Simulation summary

According to RPBE, diffusion of the O interstitial or interstitialcy along the Σ17 (410)[001] symmetric tilt grain boundary in rock-salt TiN (remark: not checked against measurements) has a [001] migration barrier of 1.07 eV, a [1-40] migration barrier of 4.16 eV, a migration barrier along the easiest direction, referenced to bulk of 0.19 eV and a migration barrier in the easiest direction minus the bulk's, plus the segregation energy of -5.43 eV.
According to PBEsol on r2SCAN geometries, diffusion of interstitial vanadium in TiSi2 (Cmcm, No. 63) (setting with a shortest and b longest) (remark: not checked against measurements) has a migration barrier Em (∥ [100]) of 2.23 eV, a migration barrier within the (010) plane of 2.36 eV, an Em (3D), upper bound of 3.24 eV and a highest saddle-point energy along the V diffusion path relative to bulk V of 5.09 eV.
At the DFT (PBEsol) level, diffusion of interstitial Ni in rock-salt MgO (path: the lowest for long-range travel, charge +2) (remark: not checked against measurements) shows a migration energy of 0.40 eV.
According to r2SCAN meta-GGA, diffusion of interstitial Rh in MoSi2 (I4/mmm, No. 139) (remark: not checked against measurements) has a migration barrier within the (001) plane of 3.07 eV and an Em (3D), upper bound of 3.71 eV.
According to PBEsol on r2SCAN geometries, Ge migration by the vacancy mechanism in Nb4N3 (I4/mmm) (on Nb's site, paired with a vacancy of Nb) (remark: not checked against measurements; activation energies built on it missed their lab check) has a migration barrier within the (001) plane of 3.31 eV, an Em (3D), upper bound of 3.83 eV and a highest saddle-point energy for solute jumps, relative to the most stable solute–vacancy pair of 2.07 eV.
At the optB86b-vdW on r2SCAN geometries level, Zr migration by the vacancy mechanism in TaN (P-62m) (on Ta's site, paired with a vacancy of Ta) (remark: not checked against measurements; activation energies built on it missed their lab check) shows a migration barrier within the (001) plane of 3.57 eV, an Em (3D), upper bound of 4.05 eV and a highest saddle-point energy for solute jumps, relative to the most stable solute–vacancy pair of 2.75 eV.
According to RPBE on r2SCAN geometries, vacancy-mediated Ir diffusion in PtAl2 (Fm-3m, No. 225) (substituting for Al, as a complex with a vacant Al site) (remark: not checked against measurements; activation energies built on it missed their lab check) has a barrier to long-range 3D migration of 2.12 eV and a highest saddle-point energy for solute jumps, relative to the most stable solute–vacancy pair of 2.12 eV.
According to RPBE on r2SCAN geometries, vacancy-mediated Be diffusion in TaSi2 (P6222, No. 180) (substituting for Si, as a complex with a vacant Si site) (remark: not checked against measurements; activation energies built on it missed their lab check) has a migration barrier within the (001) plane of 0.85 eV, an Em (3D), upper bound of 1.14 eV and a highest saddle-point energy for solute jumps, relative to the most stable solute–vacancy pair of 0.80 eV.
According to HSE06 hybrid DFT, diffusion of interstitial Fe in anatase TiO2 (I41/amd, No. 141) (path: the lowest for long-range travel, charge +3) (remark: not checked against measurements) has a migration energy of 0.80 eV and a pressure derivative of the migration barrier, dE_m/dP of 0.3 Å³.
According to DFT (PBEsol), diffusion of the interstitial C along the coincidence interface of RuAl(110) with O-terminated α-quartz SiO2(0001) (commensurate 10:6 interface supercell, rotated 0°, SiO2 strained 1.1%/-1%) (remark: the same calculation in r2SCAN missed its lab check; an idealized interface; some host atoms leave their sites in the lowest form; not relaxed in its magnetic state; the interface was relaxed in a higher electronic state) has a [001] migration barrier of 2.00 eV, a [1-10] migration barrier of 1.34 eV, a migration barrier along the easiest direction, referenced to bulk of -0.39 eV and a migration barrier in the easiest direction minus the bulk's, plus the segregation energy of -0.95 eV.
At the optB86b-vdW on r2SCAN geometries level, vacancy-mediated Bi diffusion in Mo3Si (Pm-3n, No. 223) (substituting for Mo, as a complex with a vacant Mo site) (remark: not checked against measurements; an upper bound; activation energies built on it missed their lab check) shows a migration barrier Em (∥ [010]) of 3.54 eV, an Em (3D), upper bound of 3.59 eV and a highest saddle-point energy for solute jumps, relative to the most stable solute–vacancy pair of 2.07 eV.
At the optB86b-vdW on r2SCAN geometries level, diffusion of interstitial Ta in Nb2N (P-31m, No. 162) (remark: not checked against measurements; a lower, disordered structure isn't counted; a lower path may be missing) shows a migration barrier within the (001) plane of 0.74 eV, a highest saddle-point energy along the Ta diffusion path relative to bulk Ta of 8.35 eV and a migration barrier for purely interstitial diffusion, without occupying a host lattice site of 0.40 eV.
At the r2SCAN meta-GGA level, Va_Zn-mediated Be_Zn diffusion in B4 ZnO (path: the lowest for long-range travel, charge -2) (remark: not checked against measurements) shows a migration energy of 1.66 eV.
At the r2SCAN meta-GGA level, diffusion of the pair of substitutional C and a vacancy on Si sites along the Σ5 (310)[001] symmetric tilt grain boundary in fluorite CoSi2 (remark: not checked against measurements; a path might leave an antisite behind; a lower path may exist) shows a [1-30] migration barrier of 3.71 eV.
At the r2SCAN meta-GGA level, vacancy-mediated Fe diffusion in OsAl (Pm-3m, No. 221) (substituting for Os, as a complex with a vacant Os site) (remark: not checked against measurements; an upper bound; activation energies built on it missed their lab check) shows a barrier to long-range 3D migration of 2.90 eV and a highest saddle-point energy for solute jumps, relative to the most stable solute–vacancy pair of 2.24 eV.
At the r2SCAN meta-GGA level, diffusion of interstitial Ir in Mo2C (Pbcn, No. 60) (setting with a shortest and b longest) (remark: not checked against measurements; a lower, disordered structure isn't counted) shows a migration barrier Em (∥ [001]) of 0.80 eV, a barrier to long-range 3D migration of 1.40 eV and a highest saddle-point energy along the Ir diffusion path relative to bulk Ir of 6.34 eV.
According to r2SCAN meta-GGA, vacancy-mediated Hf diffusion in RuSi (Pm-3m, No. 221) (substituting for Si, as a complex with a vacant Si site) (remark: not checked against measurements; activation energies built on it missed their lab check) has a barrier to long-range 3D migration of 4.09 eV and a highest saddle-point energy for solute jumps, relative to the most stable solute–vacancy pair of 4.09 eV.
According to RPBE on r2SCAN geometries, vacancy-mediated Pd diffusion in WSi2 (I4/mmm, No. 139) (substituting for W, as a complex with a vacant W site) (remark: not checked against measurements; an upper bound; activation energies built on it missed their lab check) has a migration barrier within the (001) plane of 6.36 eV, an Em (3D), upper bound of 7.28 eV and a highest saddle-point energy for solute jumps, relative to the most stable solute–vacancy pair of 2.86 eV.
According to PBEsol on r2SCAN geometries, vacancy-mediated Cu diffusion in IrSi (Pnma, No. 62) (Ir sublattice, paired with V_Ir, lattice parameters b < a < c) (remark: not checked against measurements; an upper bound; activation energies built on it missed their lab check) has a migration barrier Em (∥ [010]) of 3.16 eV, an Em (3D), upper bound of 3.22 eV and a highest saddle-point energy for solute jumps, relative to the most stable solute–vacancy pair of 2.47 eV.
At the RPBE on r2SCAN geometries level, vacancy-mediated Ag diffusion in ZrC (Fm-3m, No. 225) (substituting for C, as a complex with a vacant C site) (remark: not checked against measurements; activation energies built on it missed their lab check) shows a barrier to long-range 3D migration of 3.14 eV and a highest saddle-point energy for solute jumps, relative to the most stable solute–vacancy pair of 1.94 eV.
At the PBEsol on r2SCAN geometries level, vacancy-mediated Mo diffusion in HfC (Fm-3m, No. 225) (substituting for Hf, as a complex with a vacant Hf site) (remark: not checked against measurements; a lower path may be missing; activation energies built on it missed their lab check) shows a barrier to long-range 3D migration of 5.84 eV and a highest saddle-point energy for solute jumps, relative to the most stable solute–vacancy pair of 5.84 eV.
At the PBEsol on r2SCAN geometries level, vacancy-mediated Bi diffusion in Ti2CN (I41/amd, No. 141) (atomically ordered alloy, impurity substituting for titanium and paired with a vacant titanium site) (remark: not checked against measurements; activation energies built on it missed their lab check) shows a barrier to long-range 3D migration of 4.36 eV.
At the RPBE on r2SCAN geometries level, vacancy-mediated Sb diffusion in ScAl (Pm-3m, No. 221) (substituting for Sc, as a complex with a vacant Sc site) (remark: not checked against measurements; the whole cell distorts, so it may depend on the cell's size; an upper bound; activation energies built on it missed their lab check) shows a barrier to long-range 3D migration of 1.27 eV and a highest saddle-point energy for solute jumps, relative to the most stable solute–vacancy pair of 1.04 eV.
According to RPBE, diffusion of the substitutional S–Al-vacancy pair along the Σ3 (112)[1-10] STGB of CsCl-type IrAl (remark: not checked against measurements) has a [1-10] migration barrier of 2.59 eV, a [11-1] migration barrier of 3.37 eV, a migration barrier along the easiest direction, referenced to bulk of 0.70 eV and a migration barrier in the easiest direction minus the bulk's, plus the segregation energy of -0.19 eV.